Simulation summary

According to ωB97M-V/C-PCM//B3LYP-D4, the aqueous cleavage of the Si-O bond of Si(OH)2-O in the ring Si(OH)2O(SiH2O)2 (a cluster model of strained SiO2) by H3PO4 with H3O⁺ (3 further explicit waters, etchant at 1 mol/L, its parts already together, an alternative to the lowest path found, associative path) (remark: this method missed its lab check) has a Gibbs energy barrier at 25 °C (largest rise from the reactants or any minimum reached first) of 77.1 kJ/mol. According to RPBE//r²SCAN+rVV10, the reaction Si-H* + B(OiPr)3 → Si-B(OiPr)2* + iPrOH (ligand exchange on a hydrogen-ended surface) on H-terminated Si(100)-(2×1) with one H per dimer atom (cell area 1.18 nm²) (remark: not checked against measurements) has an adsorption energy before reaction (negative if bound) of 0.43 eV, a reaction energy (from the separated reactants to the separated products) of 1.44 eV, a reaction energy (from the separated reactants to the separated products, at the best site found) of 1.39 eV, a reaction energy (from the separated reactants to the adsorbed products, before desorption) of 1.99 eV and a desorption energy of the gaseous product of -0.55 eV. At the optB88-vdW//rev-vdW-DF2 level, the reaction CH2CC* → CHCC* + H* on Al-terminated D023-ZrAl3(110) (remark: the same calculation in rev-vdW-DF2 missed its lab check) shows an activation barrier from the adsorbed reactant of 1.31 eV. According to r²SCAN+rVV10 + harmonic transition-state theory on rescaled rev-vdW-DF2 geometries and vibrations, N diffusion away from the bulk at the Si-terminated TaSi2(10-12) surface (subsurface (up to 2.15 Å deep) → surface, most stable site of each, for the weakest-bound N at 4.9 atoms/nm² (5/cell), others still adsorbed) (remark: not checked against measurements) has a log10 of the rate constant in s⁻¹ (200 °C) of 7.2, a log10 of the rate constant in s⁻¹ (300 °C) of 8.2 and a log10 of the rate constant in s⁻¹ (400 °C) of 9.0. At the HSE06-D3(BJ)//r²SCAN+rVV10 with a ωB97M-V cluster correction level, the etch step (*O)Si(OH)3 + H2O(g) + NH3(g) → *OH + NH3(g) + Si(OH)4(g) (H2O breaking the last Si-O back bond, with NH3 as the proton's relay; once the site has reacted with 2 H2O) on amorphous SiO2 with 4.1 OH per nm² (at the Si that starts bonded to O at 1.60, O at 1.61, O at 1.63 and O at 1.64 Å, whose 1.63 Å bond breaks, 1.45 nm² cell) (remark: r2SCAN+rVV10 missed its lab check on barriers; a higher saddle may lie on the way; one patch of a glass that a learned potential made; one site of one small amorphous model; the reference surface relaxed to a lower form; the surface is metastable, as it has a lower form) shows an activation barrier (from the adsorbed state) of 1.24 eV, a transition-state energy (relative to the separated reactants) of -0.12 eV, a reverse barrier (from an intermediate) of 0.98 eV and an overall barrier (largest rise from any state to a later one, desorption included) of 2.29 eV. According to r²SCAN, platinum at the coincidence-lattice interface of molybdenum (110) with the oxygen-terminated (0001) face of α-quartz SiO2 (on the highest-compression Mo site, 1 solute per 1.19 nm², 17:6 surface-cell ratio, 4.7° in-plane rotation, SiO2 under -0.9% and -4.3% strain) (remark: not checked against measurements; an idealized interface, with no sites tried inside the SiO2; the partner has distorted) has a segregation energy from a substitutional site in bulk Mo (negative if bound) of -0.16 eV. According to RPBE//rev-vdW-DF2, the reaction SiH2Cl2* → SiH2Cl* + Cl* on Si-terminated NbSi2(10-12) precovered with 7.8 CH3O per nm² (1.53 nm² cell) (remark: the surface itself rearranges; the layer rearranges into a higher form than its reference, and a lower one may exist; only an estimate, as no saddle converged; further bonds break past the saddle) has a reverse activation barrier from the separately adsorbed products of 1.09 eV and an energy of the transition state relative to the gas-phase reactant of 2.94 eV. According to B3LYP-D4/C-PCM, the hydrolytic cleavage of the Si–O bond in aqueous Si(OH)F2-OH (3 additional explicit water molecules, pure water, associative mechanism) (remark: this method missed its lab check) has a Gibbs energy rise at 25 °C (between the two points that set ωB97M-V's barrier) of 23.9 kJ/mol. According to PBEsol on r²SCAN geometries, an extra Ir atom in borosilicate glass with four B to 15 Si (Fermi level at mid-gap) (remark: not checked against measurements; the glass is a bond-switching model) has a most stable charge state of 0.00 e. According to r²SCAN, a Ga atom (bonded to 4 O; 3.83 Å from the defect) at an O vacancy holding one H (charge -1; as H on metal; the missing O was bonded to 1 In, 2 Ga and 1 Zn; nearest metals Ga at 1.6 Å, Ga at 1.8 Å, Zn at 2.5 Å, In at 2.8 Å and Ga at 3.3 Å) in amorphous In-Ga-Zn oxide (In:Ga:Zn = 2:3:1) (remark: such values missed their lab check; a learned potential made the glass; metals trap two of the electrons, and in HSE06 such forms are almost never as stable as charge +1) has a quadrupole coupling C_Q of ⁷¹Ga of -22.6 MHz and a field-gradient asymmetry η of 0.72. According to ωB97X-D3(BJ), the SiH2I2 + CH3CH2OH → SiH2IOCH2CH3 + HI protolysis transition state in the gas phase (reaction path with 2S+1 = 1) has a Si-I distance (breaking bond) of 2.93 Å, a Si-I Mayer bond order (breaking bond) of 0.53, a H-O distance (breaking bond) of 1.03 Å, a H-O Mayer bond order (breaking bond) of 0.73, a Si-O distance (forming bond) of 1.79 Å and a Si-O Mayer bond order (forming bond) of 0.76. According to r²SCAN+rVV10//rev-vdW-DF2, the reaction Ir(hfac)(CO)2(g) + CH3OH(g) + 7/2 O2(g) → Ir(s) + 3 CF2O(g) + 3 CO2(g) + 2 CO(g) + 3/2 H2(g) + H2O(g) (hfac: hexafluoroacetylacetonate) (remark: this method missed its lab check, putting depositions too far uphill) has an electronic reaction energy of -12.07 eV, a reaction free energy with each gas at 1 bar (200 °C) of -15.96 eV, a reaction free energy with each gas at 1 bar (300 °C) of -16.68 eV and a reaction free energy with each gas at 1 bar (400 °C) of -17.39 eV.